We ran r²SCAN on KZnGaF6 (Imma) and found that its energy of formation is -2.86 eV/atom.